Computed values

r²SCAN molecular dynamics predicts that one impact of a neutral 50 eV Ar atom on α-cristobalite SiO2(101) with 4.9 F per nm² (incident along the normal, on a line that passes 0.67 Å from F 0.9 Å above the top and 1.21 Å from Si 0.6 Å below the top, slab at 0 K, depths below the host's highest atom, negative above it) (remark: one trajectory, not a mean) has a rise in potential energy 26.6 fs into the simulation of 8.69 eV, a rise in potential energy 33.4 fs into the simulation of 12.45 eV, a rise in potential energy 66.1 fs into the simulation of 31.64 eV, a rise in potential energy 112.8 fs into the simulation of 27.70 eV, a rise in potential energy 132.6 fs into the simulation of 25.90 eV and a rise in potential energy 169.2 fs into the simulation of 22.65 eV. PBEsol on HSE06 geometries predicts that the germanium-zirconium pair (GeAl–ZrAl) in AlN (charge state +1, total spin 1/2, point group approx. Cs) (remark: this charge is never the stable one) has an integrated spin density summed over all Al sites of 0.19 electrons, an integrated spin density summed over all Ge sites of 0.03 electrons, an integrated spin density summed over all N sites of 0.26 electrons and an integrated spin density summed over all Zr sites of 0.52 electrons. r2SCAN gives one H substituting for O in amorphous SnO2 (remark: a learned potential made the glass; not checked against measurements; leaves out levels buried in the valence band; some of its traps are shallow in r2SCAN, and may ionise in a larger cell) a standard deviation across sites of the occupied Kohn–Sham defect state energy, in the -1 charge state of 0.36 eV. LAK on r²SCAN geometries gives a Zn atom (bonded to 4 O; 3.61 Å from the defect) (the lower in coupling of 2 such) at an O vacancy (charge 0; the missing O was bonded to 1 In and 3 Zn; nearest metals Zn at 1.9 Å, In at 2.2 Å, Zn at 2.3 Å, Zn at 2.3 Å and In at 3.3 Å) in amorphous indium zinc oxide with an atomic In:Zn ratio of 2:1 (remark: such values missed their lab check; a learned potential made the glass; includes a lasting rearrangement of the glass; the sign means little, as η is near 1) an electric quadrupole interaction constant C_Q(⁶⁷Zn) of 10.5 MHz. r²SCAN-D4/SMD//B3LYP-D4 predicts that the wet-etch step in which aqueous F⁻ together with NH4⁺ breaks the Si-Ge bond of SiH(GeH3)2-GeH3 (cluster model for SiGe) (associative mechanism, 3 additional explicit waters, preformed etchant complex at 1 mol/L) (remark: this method missed its lab check; no saddle was found, so a constrained structure stands in for it) has a Gibbs energy of the Si–Ge cleavage transition state (TS2) at 25 °C measured from the reactants at infinite separation of 94.5 kJ/mol. PBEsol ΔSCF on r²SCAN+rVV10 geometries gives a C atom (in C4H12N2Sn; bonded to 3 H and N; one of 4 alike) of the adsorbed product of the step O-H* + O-Sn(NMe2)3* → (O)2Sn(NMe2)2* + HNMe2 (earlier: Sn(NMe2)4 binds at O-H and loses NMe2 as HNMe2) on β-phase Ga2O3 (010) facet with a hydroxyl layer of 5.8 terminally bound and 5.8 bridge-bonded OH per nm² (θ = 0.73 nm⁻²) (remark: not checked against measurements; the product may have lower forms) a C 1s core-level shift (CLS) referenced to C with 3 H and one N as bonded neighbors in the isolated Sn(NMe2)4 molecule of -1.06 eV. r2SCAN gives an O atom (bonded to 2 Ga and 1 Zn; to 2 Ga and 2 Zn without the defect; 2.70 Å from the defect) at interstitial H (charge -1; as H on metal; nearest metals In at 1.9 Å, Ga at 1.9 Å, Zn at 2.6 Å, Ga at 2.8 Å and Zn at 3.1 Å) in amorphous oxide with a metal composition of In:Ga:Zn = 1:4:1 (remark: not checked against measurements; a learned potential made the glass; usually not the lowest form at this charge; includes a lasting rearrangement of the glass; without the cell's charged background, about 0.2 eV higher per unit of positive charge; with the core hole its sign may differ) an O 1s binding energy shift in the initial-state approximation, relative to the O mean in the pristine film of 0.25 eV and an initial-state O 1s core-level binding energy shift relative to the same atom in the defect-free structure of -0.17 eV. HSE06 on r²SCAN geometries gives an O atom (bonded to 1 In, 1 Ga and 2 Zn; 3.69 Å from the defect) at an O vacancy holding one H (charge -1; as H on metal; the missing O was bonded to 1 In, 2 Ga and 1 Zn; nearest metals Zn at 1.6 Å, Ga at 2.0 Å, Ga at 2.1 Å, In at 2.5 Å and Ga at 2.9 Å) in amorphous oxide with a metal composition of In:Ga:Zn = 2:3:1 (remark: such values missed their lab check; a learned potential made the glass; it may ionize in a larger cell; metals trap two of the electrons, and in HSE06 such forms are almost never as stable as charge +1) a ¹⁷O C_Q of -3.99 MHz. r²SCAN+rVV10 predicts that sphalerite-structure GaN:Nd (25 at.% of cations) (relaxed lattice parameters and positions (zero stress), one Ga36Nd12N48 SQS, no configurational averaging) has a volume per cation of 26.29 Å^3. RPBE gives a near-interface Si dangling bond with one Si–Si and two Si–O back bonds in a stack of SiO2 on Si0.75Ge0.25(110) coherently strained to Si (1.4 Å into the amorphous SiO2 from interface 1, total charge 0, reaction: Si-H + HCl → Si-Cl + H2) (remark: one path at one site in one model; not checked against measurements) a forward reaction barrier of 1.26 eV. r²SCAN+rVV10 gives (Zn, Ti) co-doped layered hexagonal AlN with 8.33% Zn and 8.33% Ti on the cation sites, layers held flat (Al40Zn4Ti4N48 SQS supercell, one configuration, coherent with wurtzite (0001) at -2% biaxial strain) (remark: not checked against measurements) a relative energy with respect to the wurtzite film of 511.0 meV per formula unit. HSE06 gives a Si vacancy near the interface of HfO2 on Si(001) (3.0 Å into the Si from interface 2, the lower (001) face of Si against HfO2, at a site bonded to 4 Si) (remark: one site in one model; a broken-symmetry spin state; this method missed its lab check) an effective correlation energy U for defect charge q = -1 of 0.52 eV.